r2SCAN run on tetragonal Ti2Pt2Ag [P4/mbm] finished: Ti 3d PDOS at EF (states/eV/Ti atom) = 1.10, Pt 5d PDOS at EF (states/eV/Pt atom) = 0.19, Ag 4d PDOS at EF (states/eV/Ag atom) = 0.055
r2SCAN run on monoclinic La3Pt2P4 [C2/m] finished: per-atom electron population of the occupied P(3p) states = 3.5, phosphorus 3p band centre (filled states only, Fermi level at zero) = -4.39 eV
r2SCAN+U run on monoclinic Mn(SeO3)2 [P21/c] finished: modulus of rigidity (G) = 28.8 GPa, elastic modulus (E) = 69.9 GPa, lateral contraction ratio ν = 0.22, ρ_calc = 4.07 g/cm3, bulk modulus = 36.3 GPa, universal anisotropy index (5G_V/GR + KV/KR − 6) = 4.1
r2SCAN run on GdNiAl4Ge2 [R-3m] finished: avg. Bader vol. (Gd) = 18.4 Å³, avg. Bader vol. (Ni) = 30.6 Å³, avg. Bader vol. (Al) = 8.6 Å³, avg. Bader vol. (Ge) = 32.7 Å³
r2SCAN+rVV10 run on monoclinic Cs3CeSb2Te6 [C2/m] finished: Ce spin moment magnitude (with SOC) = 1.04 μ_B
r2SCAN+rVV10 run on NiIn2Se4 [P1] finished: largest local spin moment inside an integration sphere = 1.36 μ_B
r2SCAN run on NaLiMgF4 [Imma] finished: electron effective mass along the b axis = 0.64 m0, electron effective mass along a = 0.64 m0, me*[001] = 0.65 m0
r2SCAN run on tetragonal VMn3Co4 [I4/mmm] finished: d ln M/d ln V = 0.83, bulk modulus = 177 GPa
r2SCAN run on YMnFeSi2 [I-4m2] finished: computed band gap = 0.0 eV
r2SCAN run on monoclinic BaAuGa11 [C2/m] finished: EFG tensor eigenvalue Vzz for Ba = 4.98 ×10²¹ V/m², ηQ(Ba) = 0.87, magnitude of the Ba quadrupole coupling constant = 28.4 MHz, highest zero-field quadrupole resonance frequency of the Ba nuclei = 15.9 MHz
r2SCAN run on tetragonal BiTh2N2 [I4/mmm] finished: avg. Bader charge (Bi) = -1.14 e, avg. Bader charge (Th) = 2.30 e, avg. Bader charge (N) = -1.73 e
r2SCAN run on LaMgAu4In2 [R-3m] finished: Im ε_inter at ħω = 0.5 eV = 79, Im ε_inter at ħω = 0.75 eV = 60, Im ε_inter at ħω = 1 eV = 46, Im ε_inter at ħω = 1.25 eV = 36, Im ε_inter at ħω = 1.5 eV = 24, Im ε_inter at ħω = 2 eV = 18